Calculated properties

At the HSE06@PBE level, WSi3O8 [C2, no. 5] (-2% uniaxial strain along [001]) shows a computed energy band gap of 2.7 eV.